Computed values

We ran ωB97M-V/SMD//B3LYP-D4 on the third transition state in the aqueous cleavage of the Si-Si bond of SiH(OSiH3)2-SiH3 (a cluster model of silicon's native oxide) by HF (3 further explicit waters, etchant at 1 mol/L, associative path; at this point: 2 H transfers) and found that its q_IAO(central Si) is 1.74 e and its IAO-derived partial atomic charge on the Si being displaced is -0.24 e. We ran PBE0-D3(BJ) on gaseous Ti(MeCp)(OMe)3 and found that its shortest centre–ligand Ti–C bond length is 2.367 angstrom, its longest Ti-C bond length, centre to ligand is 2.415 angstrom, its shortest centre–ligand Ti–O bond length is 1.800 angstrom, its longest Ti-O bond length, centre to ligand is 1.834 angstrom, its partial charge on the central Ti from IAO population analysis is 1.44 e and its Q_Bader of the central Ti is 2.18 e. We ran HSE06 on r2SCAN+rVV10 geometries on Lu/Ta co-doped tetragonal ZrO2 (P42/nmc) with 3.12% Lu and 3.12% Ta on the cation sites (stress-free, one quasi-random Zr30LuTaO64 cell) (remark: the same calculation in r2SCAN+rVV10 missed its lab check) and found that its energy relative to the polar orthorhombic Pca2_1 phase is 31.0 meV per formula unit. When WSe2 (4 ML, layer sequence AbA BcB AbA BcB) (sites lettered from the bottom, anions in capitals, in an applied vertical field D/ε0, positive upward, atoms held fixed) is calculated with r2SCAN+rVV10 (remark: not checked against measurements), the out-of-plane electronic sheet polarizability divided by ε_0 (slope of the potential step as a function of field) is 22.20 angstrom. We ran DFT-r2SCAN on CSL Σ3 asymmetric tilt grain boundary (7 7 -11)/(-5 -5 13), common axis [1-10], in fcc rhodium and found that its maximum interstitial hole radius (hole center to nearest nucleus) is 2.05 angstrom. When AlH(CH3)2Br(a) → AlH(CH3)Br(a) + CH3(a) at the Al-terminated Al3Ti(110) surface is calculated with rev-vdW-DF2 (remark: this method puts whole depositions too far uphill), the ΔE_rxn (species adsorbed separately) is -0.06 eV. When SiCl2 adsorbed on Mo(110) is calculated with detailed balance with unit sticking on rev-vdW-DF2 (remark: this method missed its lab check on binding energies), the base-10 logarithm of the desorption rate constant in s⁻¹ at 200 °C is -15.0, the base-10 logarithm of the desorption rate constant in s⁻¹ at 300 °C is -9.5 and the base-10 logarithm of the desorption rate constant in s⁻¹ at 400 °C is -5.6. We ran PBE0-D3(BJ)//ωB97X-D3(BJ) on the gas-phase ligand exchange HfF4 + Al(CH3)3 → Hf(CH3)F3 + Al(CH3)2F (remark: not checked against measurements) and found that its enthalpy change of the reaction at 298 K is 12.4 kJ mol⁻¹. We ran r2SCAN ΔSCF on r2SCAN+rVV10 geometries on a surface O atom (bonded to H and Hf, and to Al of the adsorbate; accepting an H bond from O; level with the adsorbate-free surface's top heavy atom) beside intact adsorbed AlMe3 on hydroxylated monoclinic HfO2 (-111) facet with 2.3 terminal OH and 2.3 μ-OH groups per nm² (coverage 0.76 per nm²) (remark: its lab check passed, but had no case like this) and found that its O 1s core-level binding energy (CLBE, from the surface's pre-adsorption vacuum level, aligned to one measured peak) is 537.36 eV, its O 1s binding energy shift relative to the substrate peak is 2.15 eV, its O 1s initial-state shift vs. the substrate line is 0.86 eV and its final-state contribution to the O 1s core-level shift relative to the substrate peak is 1.29 eV. We ran ωB97X-D3(BJ) on the gas-phase reaction CH3CH2SH + cyclo[OSiH2OSiH2] → CH3CH2SSiH2OSiH2OH (second reactant: a molecular model of a siloxane ring of two Si; surface modeled: silica) and found that its 298 K reaction entropy at 1 bar is -143.5 J/(mol K) and its vibrational zero-point term in ΔrH is 9.8 kJ mol⁻¹. We ran DFT-r2SCAN on ZrO2 (polar orthorhombic Pca2₁) doped with Sc on 6.25% of the cation sublattice and charge-balanced by vacancies on 1.56% of O sites ((111) film at -3% biaxial strain, one quasi-random Zr30Sc2O63 cell, uniform polarization reversal with the polar and spacer layers swapping roles) (remark: not checked against measurements) and found that its transition-state energy for polarization switching, relative to the initial polar state is 31.4 meV per formula unit, its total energy change on polarization reversal with the dopant configuration frozen is 20.2 meV per formula unit and its spontaneous polarisation along c, taken as half the switched charge is 54.2 μC/cm2. When the reaction AlH2(dmap)* → AlH2* + dmap* on Cu(111) (dmap: 1-dimethylamino-2-propoxide) is calculated with RPBE//rev-vdW-DF2 (remark: only an estimate, as no saddle converged; further bonds break past the saddle), the forward activation barrier from the adsorbed reactant is 2.20 eV and the ETS relative to the gas-phase reactant is 1.64 eV. When cation–anion codoped Pca2₁ HfO2 (Gd on 3.12% of cation sites, F on 1.56% of anion sites) (stress-free, one quasi-random Hf31GdO63F cell, uniform polarization reversal with oxygen crossing the cation planes, through Pbcm) is calculated with DFT (LDA) (remark: not checked against measurements), the transition-state energy for polarization switching, relative to the initial polar state is 163.1 meV per formula unit, the total energy change on polarization reversal with the dopant configuration frozen is -0.1 meV per formula unit and the spontaneous polarisation along c, taken as half the switched charge is 66.5 μC/cm2. We ran transition-state theory on r2SCAN+rVV10 (no better than guessing on published processes) on the initial uptake of HfCl4 after the inhibitor butylphosphonic acid (100 Pa; a layer with a one-molecule gap in each cell wherever it stays) on bare Cu(111) vs. a-TiO2 (4.1 OH/nm²) (precursor at 10 Pa) (remark: this method missed its lab check on sticking probabilities; first steps on ideal surfaces, not a film's selectivity; one patch of a glass that a learned potential made; this approach missed its lab check on selectivity; uptake on Cu(111) is rough; uptake on TiO2 may be too high) and found that its log10 of the Cu(111)/TiO2 uptake rate ratio at 150 °C is -9.8, its log10 of the Cu(111)/TiO2 uptake rate ratio at 250 °C is -8.8 and its log10 of the Cu(111)/TiO2 uptake rate ratio at 350 °C is -8.1. We ran ωB97M-V//PBE0-D3(BJ) on gaseous ReI6 (remark: spin-contaminated; a species has a lower, rearranged form) and found that its ground-state 2S+1 is 2. When Al(CH3O)Cl2(a) → AlCl2(a) + CH3O(a) at the Al-terminated Al3Ta(110) surface is calculated with RPBE//rev-vdW-DF2 (remark: this method puts whole depositions too far uphill), the ΔE_rxn (species adsorbed separately) is 0.74 eV. When Sn in place of one Ni atom 4.0 Å below the ferromagnetic Ni(111) surface is calculated with rev-vdW-DF2 (remark: this method missed its lab check on pure metals), the substitution energy (Sn taken from solid α-Sn, Ni returned to ferromagnetic solid Ni) is -0.02 eV. We ran DD-RSH-CAM on a Mo dopant on an Al site in aluminum nitride (AlN) and found that its spectral width of the emission at room temperature (h⁺ capture, initial q = 0) is 0.65 eV. When an In atom (with a share of the trapped electrons; neighbours O at 2.10, 2.17, 2.20, 2.22 and 2.28 Å; nearest metal In at 2.94 Å; 3.91 Å from the defect) at interstitial H (charge -1; as a hydroxyl; nearest metals In at 2.6 Å, Zn at 2.7 Å, In at 2.7 Å, In at 2.7 Å and Zn at 2.8 Å) in amorphous In-Zn oxide (In:Zn = 2:1) is calculated with DFT-r2SCAN (remark: such values missed their lab check, which had only other elements; a learned potential made the glass; it may ionize in a larger cell; metals trap two of the electrons, and in HSE06 such forms are almost never as stable as charge +1; the sign means little, as η is near 1), the QCC C_Q for In-115 is -150 MHz and the EFG asymmetry parameter η is 0.99. We ran DFT (LDA) on polar orthorhombic (Pca21) Hf0.5Zr0.5O2 with Ba on 9.38% of the cation sites and compensating vacancies on 4.69% of the O sites (stress-free, one quasi-random Zr15Hf14Ba3O61 cell) (remark: not checked against measurements; a more distorted form of the stress-free polar phase is lower) and found that its arithmetic mean of the Voigt and Reuss bulk moduli is 188 GPa and its Hill shear modulus, GH is 73 GPa. We ran B2GP-PLYP-D3(BJ)//ωB97X-D3(BJ) on the gas-phase ion-pair formation e⁻ + PhCF3 → Ph⁺ + CF3⁻ + e⁻ (parent molecule: trifluoromethylbenzene) (remark: not checked against measurements) and found that its thermodynamic energy threshold E_thr at 0 K is 11.18 eV. We ran DFT-r2SCAN on germanium (Ge) (Fd-3m, no. 227) (in tension along [211], other stresses relaxed) and found that its transverse strain along [01-1] at 15% tensile strain is -2.0 %, its transverse strain along [01-1] at 17.5% tensile strain is -2.3 %, its transverse strain along [01-1] at 20% tensile strain is -2.7 % and its transverse strain along [01-1] at 22.5% tensile strain is -3.2 %. We ran HSE06-D3(BJ)//r2SCAN+rVV10 on the reaction Ru(dmbd)(CO)2* + H2 → RuH(CO)2(dmbd·H)* on amorphous Si3N4 with 4.3 NH2 and 4.3 NH per nm², carrying the product of Ru(dmbd)(CO)3 → Ru(dmbd)(CO)2* + CO (1.16 nm² cell) (remark: not checked against measurements; its edge-sharing tetrahedra may be unusually reactive; one patch of a glass that a learned potential made; the slab has a lower form) and found that its reaction energy before product desorption, relative to the separated reactants is -0.01 eV. When polar orthorhombic (Pca21) Hf0.5Zr0.5O2 with La on 3.12% of the cation sites, Ga on 3.12% of the cation sites and compensating vacancies on 1.56% of the O sites (stress-free, one quasi-random Hf15Zr15LaGaO63 cell, uniform polarization reversal through the tetragonal structure) is calculated with r2SCAN+rVV10 (remark: the tetragonal structure is distorted), the VTS per cation is 33.91 Å3 and the theoretical VBM–CBM gap (at the transition state) is 4.3 eV.